Calculated properties

Calculations on S₃Te₂Zn₅ in C2 (uniaxial [010] strain of +3%) with LDA yield a ΔE vs. the undeformed cell of 3.507 meV per atom and a stress along the uniaxial loading direction (positive for tension) of 1.776 GPa.

With LDA, we obtain for InS₃Sb in C2/m (under biaxial strain of -0.5% in the (100) plane) a ΔE vs. the undeformed cell of 0.390 meV per atom and an average in-plane normal stress (+ tensile, − compressive) of -0.546 GPa.